{"compound": "lanthanum silver silicide (La5AgSi2)", "space_group": "I4/mcm, no. 140", "method": "r²SCAN", "magnetic moment [μB/atom]": 0.00}
{"compound": "magnesium silicide (Mg3Si2)", "space_group": "P4/mbm, no. 127", "method": "r²SCAN", "⟨q_Bader⟩(Mg) [e]": 1.53, "⟨q_Bader⟩(Si) [e]": -2.29}
{"compound": "intermetallic LaPd2Sn", "space_group": "P63/mmc, no. 194", "method": "r²SCAN", "modulus of the palladium nuclear quadrupole coupling e²Qq/h [MHz]": 137, "highest Pd NQR frequency [MHz]": 41.1, "tin electric field gradient (Vzz) [×10²¹ V/m²]": 10.1, "EFG asymmetry parameter η at the Sn site": 0.00}
{"compound": "Na2SrV2O7", "space_group": "R32", "method": "r²SCAN", "CBM effective mass [m0]": 9.10}
{"compound": "vanadium sulfide (V2S)", "space_group": "P4/nmm, no. 129", "method": "r²SCAN+rVV10", "3d-projected electron count per V site in the occupied bands": 4.0, "band center ε_3d − EF of occupied V states [eV]": -2.01, "3p-projected electron count per S site in the occupied bands": 4.5, "band center ε_3p − EF of occupied S states [eV]": -5.15}
{"compound": "rubidium rhenium fluoride (RbReF8)", "space_group": "P4/nmm, no. 129", "method": "HSE06", "computed electronic band gap [eV]": 3.67}
{"compound": "LaInTeO6", "space_group": "P312, no. 149", "method": "r²SCAN", "modulus of rigidity [GPa]": 53.0, "Young's modulus [GPa]": 141, "lateral contraction ratio ν": 0.32, "crystal density [g/cm^3]": 6.11, "bulk modulus of elasticity [GPa]": 128, "universal elastic anisotropy index": 0.62}
{"compound": "Mg4In", "space_group": "I4/m", "method": "r²SCAN", "ΔHf [eV/atom]": -0.07}
{"compound": "Sr2Ca4Sb3F2", "space_group": "I4/mmm, no. 139", "method": "r²SCAN+rVV10", "first-neighbor distance r(Ca–F) [Å]": 2.43, "first-neighbor distance r(Sr–F) [Å]": 2.65, "first-neighbor distance r(Ca–Sb) [Å]": 3.14}
{"compound": "intermetallic La2Ag4Ga3Al", "space_group": "P-4m2, no. 115", "method": "r²SCAN", "ε′(633 nm)": -7.9, "ε″(633 nm)": 16}
{"compound": "Rh2SiSb", "space_group": "Pmc21, no. 26", "method": "r²SCAN", "electronic density of states N(EF) with SO coupling [per eV per atom]": 0.15}
{"compound": "lithium lead gadolinium selenide (LiPbGdSe3)", "space_group": "C2/m, no. 12", "method": "r²SCAN+rVV10", "size of the spin moment per gadolinium atom with spin-orbit interaction included [μB]": 6.96}
{"compound": "C12H14Cl2N2O8", "space_group": "P-1, no. 2", "method": "HSE06", "computed electronic band gap [eV]": 4.74}
{"compound": "Y2Zn12Ga5", "space_group": "R-3m", "method": "r²SCAN", "4d-projected electron count per Y site in the occupied bands": 2.8, "band center ε_4d − EF of occupied Y states [eV]": -2.63, "3d-projected electron count per Zn site in the occupied bands": 10, "band center ε_3d − EF of occupied Zn states [eV]": -8.14, "4s-projected electron count per Ga site in the occupied bands": 1.3, "band center ε_4s − EF of occupied Ga states [eV]": -7.07}
{"compound": "intermetallic Ti5Pd6Al", "space_group": "Immm, no. 71", "method": "r²SCAN", "modulus of rigidity [GPa]": 44.0, "Young's modulus [GPa]": 121, "lateral contraction ratio ν": 0.38, "crystal density [g/cm^3]": 8.18, "bulk modulus of elasticity [GPa]": 163, "universal elastic anisotropy index": 2.4}
{"compound": "rubidium sodium titanium oxide (Rb3NaTiO4)", "space_group": "P21/c, no. 14", "method": "r²SCAN shifted to the HSE06 gap", "long-wavelength refractive index": 1.71, "optical permittivity ε_opt": 2.91, "optical constant n at 589 nm": 1.73, "static electronic birefringence": 0.010, "birefringence (λ = 589 nm)": 0.011, "Abbe number Vd": 37}